Relaxed structures from a DFT study of Ir on Ge's site in GeO2 (P42/mnm)

They can include metastable forms and reference structures, such as a clean host or a free molecule. Learned potentials proposed many of the starting structures, and made any amorphous part.

A periodic cell (Ge47IrO96, charge +1, net moment 2 μB), relaxed in HSE06:
144
Lattice="0 8.8155 8.5845 8.8155 0 -8.5845 0 8.8155 -8.5845" pbc="T T T"
O 7.462 7.463 -14.298
O 7.962 5.263 -12.874
Ge 6.612 6.613 -12.862
O 5.262 7.963 -12.874
O 7.958 9.672 -12.844
O 7.463 7.464 -11.434
Ge 4.406 8.816 -11.447
O 5.752 10.17 -11.44
O 7.46 11.879 -11.44
Ge 8.814 13.225 -11.447
O 7.961 5.252 -10.012
Ge 6.609 6.61 -10.01
O 5.251 7.962 -10.012
O 3.54 9.671 -10.014
O 7.959 9.672 -10.005
Ge 6.609 11.022 -10.012
O 5.258 12.373 -10.012
O 7.96 14.09 -10.014
O 7.476 3.036 -8.584
Ge 4.407 4.408 -8.584
O 5.754 5.755 -8.584
O 3.035 7.477 -8.584
O 7.461 7.462 -8.584
Ge 4.407 8.82 -8.584
O 5.751 10.171 -8.584
O 7.46 11.88 -8.584
Ge 8.811 13.223 -8.584
O 5.258 3.558 -7.154
O 3.557 5.258 -7.154
O 7.961 5.252 -7.155
Ge 6.61 6.61 -7.158
O 5.251 7.962 -7.155
O 3.54 9.671 -7.154
O 7.959 9.672 -7.163
Ge 6.608 11.022 -7.156
O 5.258 12.373 -7.156
O 7.96 14.09 -7.154
O 7.958 0.857 -7.087
Ge 6.586 2.229 -7.147
Ge 2.229 6.586 -7.147
O 0.856 7.959 -7.087
Ge 2.226 11.043 -7.126
Ge 6.588 15.404 -7.126
O 5.759 1.352 -5.719
O 3.059 3.06 -5.728
O 7.463 3.056 -5.719
Ge 4.407 4.408 -5.716
O 1.351 5.76 -5.719
O 5.756 5.756 -5.728
O 3.056 7.464 -5.719
O 7.463 7.464 -5.734
Ge 4.406 8.816 -5.721
O 1.352 10.169 -5.713
O 5.752 10.17 -5.728
O 3.063 11.879 -5.708
O 7.46 11.879 -5.727
Ge 4.407 13.224 -5.721
Ge 8.814 13.225 -5.721
O 5.752 14.568 -5.708
Ge -0.001 8.816 -5.649
Ge 6.606 2.209 -4.284
O 5.261 3.555 -4.292
O 3.554 5.261 -4.292
O 7.962 5.263 -4.294
Ge 2.209 6.606 -4.284
Ge 6.612 6.613 -4.306
O 0.856 7.959 -4.259
O 5.262 7.963 -4.294
O 3.552 9.669 -4.289
O 7.958 9.672 -4.324
Ge 2.203 11.019 -4.278
Ge 6.605 11.025 -4.299
O 0.853 12.368 -4.289
O 5.26 12.37 -4.292
O 3.554 14.077 -4.292
Ge 2.209 15.422 -4.299
O 3.063 3.063 -2.875
Ge 0 4.407 -2.862
Ge 4.407 4.408 -2.862
O 1.354 5.752 -2.856
O 5.752 5.753 -2.875
O 3.063 7.461 -2.856
O 7.462 7.463 -2.87
Ge 4.408 8.815 -2.862
O 5.759 10.167 -2.865
O 3.059 11.875 -2.856
O 7.463 11.872 -2.865
Ge 4.407 13.223 -2.868
O 1.351 14.575 -2.865
O 5.755 14.572 -2.856
O 3.055 16.28 -2.865
Ge 0 8.816 -2.833
O 1.351 10.167 -2.85
Ge 2.226 2.227 -1.457
Ge 6.588 6.589 -1.457
O 7.958 9.673 -1.496
O 0.856 16.774 -1.496
O 0.855 3.541 -1.43
O 3.557 5.258 -1.428
Ge 2.206 6.609 -1.428
O 0.855 7.96 -1.42
O 5.274 7.961 -1.43
O 3.563 9.67 -1.428
Ge 2.205 11.021 -1.426
Ge 6.586 11.045 -1.437
O 0.853 12.38 -1.428
O 5.257 12.373 -1.429
O 3.557 14.074 -1.429
Ge 2.229 15.402 -1.437
Ir 0 0 0.001
O 1.354 1.355 0.001
O 3.05 3.051 0.001
Ge 0.004 4.408 0.001
Ge 4.407 4.408 0.001
O 1.355 5.752 0.001
O 5.765 5.765 0.001
O 3.063 7.461 0.001
O 7.46 7.461 0.001
Ge 0 8.816 0
Ge 4.407 8.812 0.001
O 1.353 10.169 0.001
O 5.779 10.155 0.001
O 3.061 11.877 0.001
O 1.338 14.595 0.001
O 0.855 3.541 1.431
O 3.557 5.259 1.429
Ge 2.206 6.609 1.429
O 0.855 7.96 1.421
O 5.274 7.961 1.431
O 3.563 9.67 1.429
Ge 2.205 11.021 1.427
O 0.853 12.379 1.429
Ge -0.001 8.816 2.834
Ge 0 4.407 2.863
O 1.354 5.753 2.857
O 3.063 7.461 2.857
Ge 4.408 8.815 2.863
O 1.351 10.167 2.851
O 0.856 7.959 4.261
O 3.552 9.669 4.29
Ge 2.202 11.019 4.279
O 0.853 12.368 4.29
Ge 0 8.816 5.65
O 1.352 10.169 5.714

A periodic cell (Ge47IrO96, net moment 1 μB), relaxed in HSE06:
144
Lattice="0 8.8155 8.5845 8.8155 0 -8.5845 0 8.8155 -8.5845" pbc="T T T"
O 7.464 7.465 -14.306
Ge 8.811 8.812 -14.317
O 7.96 5.263 -12.876
Ge 6.611 6.612 -12.876
O 5.263 7.96 -12.876
O 7.977 9.678 -12.876
Ge 6.615 11.019 -12.876
Ge 8.814 4.409 -11.448
O 7.464 7.465 -11.447
Ge 4.409 8.814 -11.448
Ge 8.811 8.812 -11.436
O 5.762 10.165 -11.448
O 7.468 11.873 -11.444
Ge 8.802 13.237 -11.429
O 7.96 5.263 -10.018
Ge 6.611 6.612 -10.013
O 5.262 7.961 -10.018
O 3.556 9.668 -10.024
O 7.948 9.659 -10.003
Ge 6.613 11.017 -10.013
O 5.265 12.372 -10.02
O 7.955 14.083 -10.008
O 7.467 3.056 -8.585
Ge 4.411 4.412 -8.577
O 5.759 5.76 -8.582
O 3.056 7.468 -8.585
O 7.463 7.464 -8.582
Ge 4.407 8.816 -8.592
Ge 8.811 8.812 -8.577
O 5.756 10.168 -8.585
O 7.467 11.872 -8.583
O 7.948 0.843 -7.165
Ge 6.613 2.201 -7.155
O 7.955 5.268 -7.161
Ge 2.201 6.613 -7.155
Ge 6.611 6.612 -7.154
O 0.843 7.949 -7.165
O 5.267 7.956 -7.161
O 3.562 9.661 -7.166
Ge 2.203 11.02 -7.202
Ge 6.61 11.022 -7.155
O 5.275 12.38 -7.165
O 7.96 14.078 -7.151
Ge 6.611 15.427 -7.155
O 5.265 3.556 -7.148
O 3.556 5.266 -7.148
O 7.958 9.667 -7.148
O 1.329 10.145 -5.821
O 3.078 11.894 -5.821
O 5.762 1.349 -5.72
O 3.058 3.059 -5.715
O 7.468 3.058 -5.725
Ge 4.41 4.411 -5.72
Ge 8.801 4.422 -5.739
O 1.349 5.763 -5.72
O 5.759 5.759 -5.723
O 3.057 7.469 -5.725
O 7.464 7.465 -5.723
Ge 4.421 8.802 -5.739
Ge 8.812 8.813 -5.72
O 5.755 10.166 -5.725
O 7.46 11.874 -5.72
Ge 4.411 13.227 -5.733
Ge 8.814 13.225 -5.72
O 5.758 14.574 -5.721
O 3.555 0.852 -4.292
Ge 2.204 2.204 -4.292
O 0.852 3.556 -4.292
O 5.265 3.556 -4.292
O 3.556 5.265 -4.292
O 7.959 5.265 -4.292
Ge 2.203 6.616 -4.292
Ge 6.611 6.612 -4.292
O 0.862 7.977 -4.292
O 5.264 7.959 -4.292
O 3.575 9.648 -4.292
O 7.958 9.668 -4.292
Ir 2.204 11.02 -4.292
Ge 6.607 11.02 -4.292
O 0.832 12.391 -4.292
O 5.246 12.361 -4.292
O 3.545 14.062 -4.292
Ge 2.204 15.423 -4.292
O 3.058 3.059 -2.869
Ge 4.41 4.411 -2.864
O 1.349 5.763 -2.863
O 5.759 5.759 -2.861
O 3.057 7.469 -2.859
O 7.464 7.465 -2.861
Ge 8.812 8.813 -2.864
O 5.755 10.166 -2.859
O 7.46 11.874 -2.863
Ge 4.411 13.227 -2.851
O 1.35 14.571 -2.859
O 5.758 14.574 -2.863
O 3.058 16.276 -2.863
Ge 4.421 8.802 -2.845
O 1.329 10.145 -2.763
O 3.078 11.894 -2.763
Ge 2.204 2.204 -1.45
O 0.852 3.556 -1.44
O 3.556 5.266 -1.436
Ge 2.201 6.613 -1.429
Ge 6.611 6.612 -1.43
O 0.843 7.949 -1.419
O 5.267 7.956 -1.423
O 3.562 9.661 -1.418
O 7.958 9.667 -1.436
Ge 2.204 11.02 -1.382
Ge 6.61 11.022 -1.429
O 0.845 12.378 -1.418
O 5.275 12.38 -1.419
O 3.564 14.091 -1.419
Ge 2.206 15.426 -1.429
O 0.851 16.774 -1.436
O 1.348 1.349 -0.03
O 3.059 3.06 -0.029
Ge 0 4.408 -0.007
Ge 4.411 4.412 -0.007
O 1.352 5.756 -0.001
O 5.759 5.76 -0.002
O 3.056 7.468 0.001
O 7.463 7.464 -0.002
Ge 4.408 8.816 0.008
Ge 8.811 8.812 -0.007
O 1.348 10.164 0.03
O 5.756 10.168 0.001
O 3.059 11.875 0.03
Ge 0 13.224 0.008
O 1.352 14.572 0.001
O 0.845 3.562 1.418
O 3.564 5.275 1.419
Ge 2.206 6.61 1.43
O 0.851 7.958 1.436
O 5.262 7.961 1.434
O 3.556 9.668 1.44
O 0.852 12.372 1.441
Ge 2.204 11.02 1.451
O 1.35 5.755 2.86
O 3.058 7.461 2.864
Ge 4.409 8.814 2.864
O 1.349 10.165 2.87
O 0.851 7.958 4.293
O 1.349 10.165 5.715

A periodic cell (Ge47IrO96, charge -1), relaxed in HSE06:
144
Lattice="0 8.8155 8.5845 8.8155 0 -8.5845 0 8.8155 -8.5845" pbc="T T T"
O 7.466 7.467 -14.306
O 7.961 5.262 -12.876
Ge 6.611 6.612 -12.876
O 5.261 7.962 -12.876
O 7.971 9.675 -12.876
Ge 6.621 11.016 -12.876
Ge 8.814 4.409 -11.447
O 7.466 7.467 -11.447
Ge 4.409 8.815 -11.447
O 5.757 10.162 -11.448
O 7.453 11.874 -11.439
Ge 8.804 13.234 -11.443
O 7.961 5.262 -10.014
Ge 6.611 6.612 -10.017
O 5.262 7.962 -10.014
O 3.556 9.667 -10.022
O 7.935 9.651 -9.997
Ge 6.611 11.014 -10.013
O 5.261 12.369 -10.019
O 7.955 14.084 -10.013
O 7.468 3.055 -8.584
Ge 4.41 4.411 -8.578
O 5.76 5.761 -8.581
O 3.055 7.468 -8.584
O 7.462 7.463 -8.581
Ge 4.408 8.816 -8.584
Ge 8.813 8.813 -8.578
O 5.755 10.169 -8.584
O 7.468 11.871 -8.584
O 7.935 0.836 -7.172
Ge 6.611 2.199 -7.155
O 7.955 5.268 -7.155
Ge 2.198 6.612 -7.155
Ge 6.611 6.612 -7.154
O 0.835 7.936 -7.172
O 5.268 7.956 -7.155
O 3.567 9.656 -7.165
Ge 2.204 11.02 -7.183
Ge 6.611 11.025 -7.155
O 5.287 12.388 -7.172
O 7.961 14.078 -7.154
Ge 6.611 15.427 -7.151
O 5.261 3.554 -7.149
O 3.553 5.262 -7.149
O 7.961 9.67 -7.149
O 1.318 10.134 -5.847
O 3.089 11.905 -5.847
O 5.757 1.347 -5.72
O 3.058 3.058 -5.716
O 7.453 3.058 -5.729
Ge 4.411 4.412 -5.721
Ge 8.805 4.418 -5.725
O 1.346 5.758 -5.72
O 5.755 5.756 -5.728
O 3.058 7.454 -5.729
O 7.467 7.468 -5.728
Ge 0.014 8.83 -5.734
Ge 4.417 8.806 -5.725
Ge 8.811 8.812 -5.721
O 5.769 10.166 -5.729
O 7.465 11.877 -5.72
Ge 4.394 13.21 -5.734
Ge 8.814 13.225 -5.722
O 5.756 14.572 -5.721
O 3.554 0.854 -4.292
Ge 2.203 2.204 -4.292
O 0.853 3.555 -4.292
O 5.262 3.554 -4.292
O 3.553 5.262 -4.292
O 7.937 5.286 -4.292
Ge 2.2 6.621 -4.292
Ge 6.611 6.612 -4.292
O 5.285 7.938 -4.292
O 0.859 7.972 -4.292
O 3.615 9.609 -4.292
O 7.961 9.67 -4.292
Ir 2.203 11.02 -4.292
Ge 6.602 11.023 -4.292
O 0.792 12.431 -4.292
O 5.251 12.364 -4.292
O 3.548 14.068 -4.292
Ge 2.207 15.418 -4.292
O 3.058 3.058 -2.868
Ge 4.411 4.412 -2.863
O 1.346 5.758 -2.864
O 5.755 5.756 -2.856
O 3.058 7.454 -2.854
O 7.467 7.468 -2.856
Ge 4.417 8.806 -2.859
Ge 8.811 8.812 -2.863
O 5.769 10.166 -2.854
O 7.465 11.877 -2.864
O 1.349 14.585 -2.854
O 5.756 14.572 -2.862
O 3.061 16.282 -2.864
Ge 0.014 8.83 -2.849
Ge 4.393 13.21 -2.849
O 1.318 10.134 -2.736
O 3.089 11.905 -2.736
Ge 2.203 2.204 -1.444
O 0.851 3.557 -1.437
O 3.553 5.262 -1.434
Ge 2.198 6.612 -1.429
Ge 6.611 6.612 -1.43
O 0.835 7.936 -1.412
O 5.268 7.955 -1.429
O 3.567 9.656 -1.419
O 7.961 9.67 -1.434
Ge 2.203 11.02 -1.4
Ge 6.611 11.025 -1.429
O 0.84 12.383 -1.419
O 5.287 12.388 -1.412
O 3.572 14.103 -1.412
Ge 2.209 15.427 -1.429
O 0.854 16.777 -1.434
O 1.349 1.349 -0.029
O 3.058 3.059 -0.029
Ge -0.001 4.408 0.001
Ge 4.41 4.41 -0.006
O 1.352 5.755 0.001
O 5.76 5.761 -0.003
O 3.055 7.468 0
O 7.462 7.463 -0.003
Ge 4.408 8.816 0
Ge 8.813 8.813 -0.006
O 1.349 10.165 0.03
O 5.755 10.169 0
O 3.058 11.875 0.03
Ge -0.001 13.224 0
O 1.352 14.571 0
O 0.84 3.567 1.419
O 3.572 5.288 1.413
Ge 2.209 6.612 1.43
O 0.854 7.962 1.435
O 5.261 7.962 1.43
O 3.556 9.667 1.438
Ge 2.203 11.02 1.444
O 0.851 12.372 1.438
O 1.349 5.77 2.855
O 3.061 7.466 2.865
Ge 4.409 8.815 2.863
O 1.349 10.165 2.869
O 0.854 7.961 4.293
O 1.349 10.165 5.716

A periodic cell (Ge47IrO96, charge +1, net moment 2 μB), relaxed in DD-r2SCAN (24.9% exact exchange):
144
Lattice="0 8.7384 8.5328 8.7384 0 -8.5328 0 8.7384 -8.5328" pbc="T T T"
O 7.399 7.4 -14.212
O 7.89 5.22 -12.797
Ge 6.555 6.555 -12.785
O 5.219 7.89 -12.797
O 7.886 9.59 -12.766
O 7.401 7.402 -11.365
Ge 4.368 8.739 -11.378
O 5.699 10.078 -11.372
O 7.398 11.778 -11.372
O 7.889 5.208 -9.952
Ge 6.552 6.552 -9.95
O 5.208 7.889 -9.952
O 3.507 9.589 -9.955
Ge 6.551 10.926 -9.952
O 5.215 12.262 -9.953
O 7.887 13.969 -9.955
O 7.887 9.59 -9.945
O 7.415 3.01 -8.533
Ge 4.369 4.369 -8.533
O 5.701 5.702 -8.533
O 3.01 7.415 -8.533
O 7.399 7.4 -8.533
Ge 4.369 8.743 -8.533
O 5.698 10.079 -8.533
O 7.397 11.779 -8.533
Ge 8.734 13.108 -8.533
Ge 6.529 2.209 -7.103
O 5.214 3.524 -7.112
O 3.523 5.215 -7.112
O 7.889 5.208 -7.113
Ge 2.208 6.53 -7.103
Ge 6.552 6.552 -7.115
O 5.208 7.889 -7.113
O 3.507 9.589 -7.11
O 7.887 9.59 -7.121
Ge 2.209 10.948 -7.083
Ge 6.551 10.926 -7.113
O 5.215 12.262 -7.112
O 7.887 13.969 -7.11
Ge 6.529 15.268 -7.083
O 7.885 0.854 -7.04
O 0.853 7.885 -7.04
O 5.705 1.338 -5.684
O 3.035 3.035 -5.694
O 7.401 3.033 -5.684
Ge 4.369 4.369 -5.682
O 1.337 5.706 -5.684
O 5.703 5.703 -5.694
O 3.032 7.401 -5.684
O 7.401 7.402 -5.7
Ge 4.368 8.739 -5.687
O 1.338 10.077 -5.679
O 5.699 10.078 -5.693
O 3.039 11.778 -5.673
O 7.398 11.778 -5.693
Ge 4.369 13.108 -5.686
O 5.699 14.438 -5.673
Ge 0 8.739 -5.614
Ge 6.548 2.19 -4.259
O 5.217 3.521 -4.267
O 3.521 5.218 -4.267
O 7.89 5.22 -4.268
Ge 2.19 6.549 -4.259
Ge 6.555 6.555 -4.28
O 5.219 7.89 -4.268
O 3.518 9.587 -4.264
O 7.886 9.59 -4.299
Ge 2.183 10.922 -4.252
Ge 6.548 10.929 -4.274
O 0.848 12.257 -4.264
O 5.217 12.26 -4.266
O 3.521 13.956 -4.266
Ge 2.19 15.287 -4.274
O 0.851 7.887 -4.234
O 3.039 3.039 -2.859
O 5.699 5.699 -2.859
O 7.399 7.4 -2.853
Ge 4.369 13.108 -2.85
Ge 0 4.368 -2.845
Ge 4.369 4.369 -2.846
O 1.34 5.699 -2.839
O 3.039 7.399 -2.839
Ge 0 8.739 -2.815
Ge 4.37 8.738 -2.845
O 1.337 10.076 -2.832
O 5.705 10.076 -2.848
O 3.035 11.774 -2.838
O 7.401 11.771 -2.848
Ge -0.001 13.109 -2.845
O 1.337 14.444 -2.848
O 5.703 14.442 -2.838
O 3.032 16.139 -2.848
O 7.885 9.592 -1.493
O 0.853 16.623 -1.493
Ge 2.209 2.21 -1.45
O 0.85 3.508 -1.422
O 3.523 5.215 -1.42
Ge 6.529 6.529 -1.45
Ge 2.187 6.551 -1.419
O 0.851 7.887 -1.412
O 5.23 7.888 -1.422
O 3.53 9.588 -1.419
Ge 2.186 10.925 -1.417
Ge 6.529 10.947 -1.429
O 0.849 12.269 -1.419
O 5.214 12.262 -1.42
O 3.523 13.953 -1.42
Ge 2.208 15.268 -1.429
Ir 0 0 0
O 1.345 1.345 0
O 3.028 3.029 0
Ge 0.004 4.369 0
Ge 4.369 4.369 0
O 1.34 5.699 0
O 5.71 5.71 0
O 3.04 7.398 0
O 7.393 7.393 0
Ge 0 8.739 0
Ge 4.369 8.735 0
O 1.339 10.078 0
O 5.728 10.062 0
O 3.037 11.775 0
O 1.323 14.467 0
O 0.85 3.508 1.422
O 3.523 5.215 1.421
Ge 2.187 6.551 1.42
O 0.851 7.887 1.412
O 5.23 7.888 1.422
O 3.53 9.588 1.42
Ge 2.186 10.925 1.418
O 0.849 12.269 1.42
Ge 0 4.368 2.846
O 1.34 5.699 2.839
O 3.039 7.399 2.839
Ge 0 8.739 2.816
Ge 4.37 8.738 2.846
O 1.337 10.076 2.833
Ge -0.001 13.109 2.846
O 0.851 7.887 4.234
O 3.518 9.587 4.264
Ge 2.183 10.922 4.252
O 0.848 12.257 4.264
Ge 0 8.739 5.614
O 1.338 10.077 5.68

A periodic cell (Ge47IrO96, net moment 1 μB), relaxed in DD-r2SCAN (24.9% exact exchange):
144
Lattice="0 8.7384 8.5328 8.7384 0 -8.5328 0 8.7384 -8.5328" pbc="T T T"
O 7.401 7.402 -14.219
Ge 8.733 8.733 -14.231
O 7.887 5.22 -12.799
Ge 6.553 6.554 -12.799
O 5.219 7.888 -12.799
O 7.905 9.596 -12.799
Ge 6.557 10.923 -12.799
Ge 8.737 4.371 -11.379
O 7.401 7.402 -11.378
Ge 4.37 8.737 -11.379
Ge 8.733 8.733 -11.366
O 5.709 10.073 -11.379
O 7.404 11.773 -11.374
Ge 8.723 13.123 -11.36
O 7.888 5.219 -9.957
Ge 6.553 6.554 -9.952
O 5.219 7.888 -9.957
O 3.522 9.586 -9.964
Ge 6.554 10.921 -9.953
O 5.221 12.261 -9.959
O 7.875 9.576 -9.942
O 7.883 13.962 -9.946
O 7.404 3.032 -8.533
Ge 4.373 4.373 -8.525
O 5.706 5.707 -8.53
O 3.031 7.405 -8.533
O 7.4 7.401 -8.53
Ge 4.368 8.739 -8.54
Ge 8.734 8.735 -8.525
O 5.702 10.076 -8.533
O 7.404 11.77 -8.531
Ge 2.184 10.923 -7.16
O 7.875 0.838 -7.122
Ge 6.554 2.182 -7.112
O 5.221 3.522 -7.105
O 3.522 5.222 -7.105
O 7.883 5.224 -7.118
Ge 2.182 6.555 -7.112
Ge 6.553 6.554 -7.111
O 0.837 7.875 -7.122
O 5.223 7.884 -7.118
O 3.528 9.579 -7.123
O 7.886 9.586 -7.105
Ge 6.552 10.926 -7.112
O 5.232 12.27 -7.122
O 7.888 13.958 -7.107
Ge 6.553 15.292 -7.112
O 1.313 10.052 -5.791
O 3.055 11.794 -5.791
O 5.709 1.334 -5.685
O 3.034 3.035 -5.68
O 7.404 3.034 -5.69
Ge 4.371 4.372 -5.686
Ge 8.723 4.384 -5.705
O 1.334 5.71 -5.685
O 5.705 5.706 -5.689
O 3.034 7.405 -5.69
O 7.401 7.402 -5.689
Ge 4.384 8.723 -5.705
Ge 8.735 8.736 -5.686
O 5.703 10.074 -5.69
O 7.398 11.773 -5.685
Ge 4.374 13.113 -5.698
Ge 8.737 13.109 -5.685
O 5.705 14.444 -5.687
O 3.522 0.847 -4.266
Ge 2.184 2.185 -4.266
O 0.847 3.522 -4.266
O 5.221 3.522 -4.266
O 3.522 5.222 -4.266
O 7.884 5.224 -4.266
Ge 2.184 6.558 -4.266
Ge 6.553 6.554 -4.266
O 0.857 7.906 -4.266
O 5.223 7.884 -4.266
O 3.549 9.559 -4.266
O 7.885 9.585 -4.266
Ir 2.184 10.923 -4.266
Ge 6.549 10.923 -4.266
O 5.202 12.25 -4.266
O 0.82 12.288 -4.266
O 3.511 13.94 -4.266
Ge 2.184 15.288 -4.266
O 3.034 3.035 -2.852
Ge 4.371 4.372 -2.846
O 1.334 5.71 -2.846
O 5.705 5.706 -2.843
O 3.034 7.405 -2.841
O 7.401 7.402 -2.843
Ge 4.384 8.723 -2.827
Ge 8.735 8.736 -2.846
O 5.703 10.074 -2.841
O 7.398 11.773 -2.846
Ge 4.374 13.113 -2.833
O 1.335 14.441 -2.841
O 5.705 14.444 -2.845
O 3.034 16.136 -2.846
O 1.313 10.052 -2.741
O 3.055 11.794 -2.741
Ge 2.184 2.185 -1.441
O 0.847 3.522 -1.431
O 3.522 5.222 -1.427
Ge 2.182 6.555 -1.42
Ge 6.553 6.554 -1.421
O 0.837 7.875 -1.41
O 5.223 7.884 -1.414
O 3.528 9.579 -1.409
O 7.886 9.585 -1.427
Ge 2.184 10.923 -1.372
Ge 6.552 10.926 -1.42
O 0.84 12.267 -1.409
O 5.232 12.27 -1.41
O 3.531 13.971 -1.41
Ge 2.187 15.291 -1.42
O 0.847 16.624 -1.427
O 1.333 1.334 -0.029
O 3.035 3.035 -0.029
Ge 0 4.369 -0.007
Ge 4.373 4.373 -0.007
O 1.337 5.703 -0.001
O 5.706 5.707 -0.001
O 3.031 7.405 0.002
O 7.4 7.401 -0.001
Ge 4.368 8.739 0.008
Ge 8.734 8.735 -0.007
O 1.333 10.072 0.03
O 5.702 10.076 0.002
O 3.035 11.774 0.03
Ge 0 13.107 0.008
O 1.337 14.441 0.002
O 0.84 3.528 1.41
O 3.531 5.232 1.411
Ge 2.187 6.553 1.421
O 0.847 7.886 1.428
O 5.219 7.888 1.425
O 3.522 9.586 1.432
Ge 2.184 10.923 1.442
O 0.847 12.26 1.432
O 1.335 5.703 2.842
O 3.034 7.398 2.847
Ge 4.37 8.737 2.847
O 1.334 10.073 2.853
O 0.846 7.886 4.267
O 1.334 10.073 5.681

A periodic cell (Ge47IrO96, charge -1), relaxed in DD-r2SCAN (24.9% exact exchange):
144
Lattice="0 8.7384 8.5328 8.7384 0 -8.5328 0 8.7384 -8.5328" pbc="T T T"
O 7.403 7.404 -14.219
O 7.889 5.219 -12.798
Ge 6.553 6.554 -12.799
O 5.218 7.889 -12.799
O 7.899 9.593 -12.799
Ge 6.563 10.921 -12.799
Ge 8.737 4.371 -11.377
O 7.403 7.404 -11.378
Ge 4.37 8.737 -11.377
O 5.704 10.071 -11.379
O 7.39 11.773 -11.369
Ge 8.726 13.119 -11.374
O 7.889 5.219 -9.953
Ge 6.553 6.554 -9.955
O 5.218 7.889 -9.953
O 3.522 9.585 -9.961
Ge 6.553 10.918 -9.953
O 5.218 12.258 -9.958
O 7.883 13.963 -9.952
O 7.861 9.568 -9.936
O 7.406 3.031 -8.532
Ge 4.371 4.371 -8.526
O 5.707 5.708 -8.529
O 3.03 7.406 -8.532
O 7.4 7.4 -8.529
Ge 4.368 8.739 -8.532
Ge 8.736 8.736 -8.526
O 5.701 10.077 -8.532
O 7.406 11.769 -8.533
O 7.861 0.83 -7.128
Ge 6.553 2.179 -7.112
O 5.218 3.519 -7.106
O 3.519 5.218 -7.106
O 7.883 5.225 -7.113
Ge 2.179 6.553 -7.112
Ge 6.553 6.554 -7.11
O 0.829 7.862 -7.128
O 5.224 7.883 -7.113
O 3.533 9.575 -7.122
O 7.889 9.588 -7.106
Ge 2.184 10.923 -7.14
Ge 6.554 10.928 -7.112
O 5.245 12.278 -7.128
O 7.889 13.957 -7.111
Ge 6.553 15.292 -7.109
O 1.301 10.04 -5.818
O 3.067 11.806 -5.818
O 5.704 1.332 -5.685
O 3.034 3.034 -5.681
O 7.39 3.035 -5.695
Ge 4.372 4.373 -5.686
Ge 8.726 4.381 -5.691
O 1.332 5.704 -5.685
O 5.702 5.703 -5.694
O 3.034 7.391 -5.695
O 7.405 7.405 -5.694
Ge 0.01 8.749 -5.7
Ge 4.38 8.727 -5.691
Ge 8.735 8.735 -5.686
O 5.717 10.073 -5.695
O 7.403 11.775 -5.685
Ge 4.358 13.097 -5.7
Ge 8.737 13.109 -5.687
O 5.704 14.443 -5.686
O 3.52 0.849 -4.266
Ge 2.184 2.185 -4.266
O 0.848 3.521 -4.266
O 5.218 3.52 -4.266
O 3.519 5.219 -4.266
O 7.863 5.244 -4.266
Ge 2.182 6.563 -4.266
Ge 6.553 6.554 -4.266
O 0.854 7.899 -4.266
O 5.244 7.863 -4.266
O 3.588 9.519 -4.266
O 7.889 9.588 -4.266
Ir 2.184 10.923 -4.266
Ge 6.544 10.925 -4.266
O 0.78 12.327 -4.266
O 5.208 12.253 -4.266
O 3.514 13.947 -4.266
Ge 2.187 15.283 -4.266
O 3.034 3.034 -2.85
Ge 4.372 4.373 -2.845
O 1.332 5.704 -2.847
O 5.702 5.703 -2.838
O 3.034 7.391 -2.836
O 7.405 7.405 -2.838
Ge 0.01 8.749 -2.832
Ge 4.38 8.727 -2.841
Ge 8.735 8.735 -2.845
O 5.717 10.073 -2.836
O 7.403 11.775 -2.847
Ge 4.358 13.097 -2.832
O 5.704 14.443 -2.845
O 1.334 14.456 -2.836
O 3.037 16.142 -2.847
O 1.301 10.04 -2.714
O 3.067 11.806 -2.714
Ge 2.184 2.185 -1.435
O 0.846 3.523 -1.429
O 3.519 5.218 -1.425
Ge 2.179 6.553 -1.42
Ge 6.553 6.554 -1.421
O 0.829 7.862 -1.403
O 5.224 7.883 -1.419
O 3.533 9.575 -1.41
O 7.889 9.588 -1.425
Ge 2.184 10.923 -1.391
Ge 6.554 10.928 -1.42
O 0.836 12.272 -1.41
O 5.245 12.278 -1.403
O 3.539 13.984 -1.403
Ge 2.189 15.293 -1.42
O 0.849 16.628 -1.425
O 1.334 1.335 -0.029
O 3.034 3.035 -0.029
Ge 0 4.369 0.001
Ge 4.371 4.371 -0.005
O 1.338 5.702 0.001
O 5.707 5.708 -0.003
O 3.03 7.406 0
O 7.4 7.4 -0.003
Ge 4.368 8.739 0
Ge 8.736 8.736 -0.005
O 1.334 10.073 0.03
O 5.701 10.077 0
O 3.034 11.773 0.03
Ge 0 13.107 0
O 1.338 14.44 0
O 0.836 3.533 1.411
O 3.539 5.246 1.404
Ge 2.189 6.555 1.421
O 0.849 7.89 1.426
O 5.218 7.889 1.422
O 3.522 9.585 1.43
Ge 2.184 10.923 1.436
O 0.846 12.261 1.43
O 1.334 5.717 2.837
O 3.037 7.403 2.848
Ge 4.37 8.737 2.846
O 1.335 10.074 2.852
O 0.849 7.889 4.267
O 1.335 10.074 5.682
